Simulation summary

Crystal; Symmetry; Method; Result; lab value
SnICl; Pnma, No. 62; r2SCAN+rVV10; "ρ 4.93 g/cm³; energy above the convex hull of competing phases -18 meV/atom; E_coh per atom 2.97 eV/atom"; -
HfNiCuSi2; P4/nmm; r²SCAN; "ρ 8.65 g/cm³; energy above the convex hull of competing phases 15 meV/atom; E_coh per atom 5.45 eV/atom; electronic density of states at the Fermi level N(EF) 0.37 per eV per atom"; -
SnRu6Mo12Se24; P-1; r2SCAN+rVV10; ρ 6.92 g/cm³; -
CeThN₂; R3̄m, No. 166; GGA-PBE; "ρ 9.89 g/cm³; energy above the convex hull of competing phases -11 meV/atom; E_coh per atom 6.82 eV/atom; electronic density of states at the Fermi level N(EF) 0.86 per eV per atom"; -
TlYTe4; P4/nbm; r2SCAN+rVV10; "ρ 6.76 g/cm³; energy above the convex hull of competing phases 8 meV/atom; E_coh per atom 3.61 eV/atom"; -
CsLiWO₄; I4̄, No. 82; r²SCAN; "ρ 4.45 g/cm³; energy above the convex hull of competing phases -24 meV/atom; E_coh per atom 5.49 eV/atom"; -
RbNaB₂O₄; R32, No. 155; r²SCAN; "ρ 2.86 g/cm³; energy above the convex hull of competing phases 64 meV/atom; E_coh per atom 5.57 eV/atom"; -
Na₃VO₄; P4̄2₁c, No. 114; r²SCAN; "ρ 2.98 g/cm³; energy above the convex hull of competing phases 42 meV/atom; E_coh per atom 4.71 eV/atom"; Na3VO4 (cubic): density 2.722 g/cm³